With r2SCAN meta-GGA, we obtain for Cr2AgS4 in Fd-3m (up-up-down-down spin configuration) a largest spin moment on one atom of 2.685 μB and an energy relative to the parallel start of 123.8 meV per Cr atom.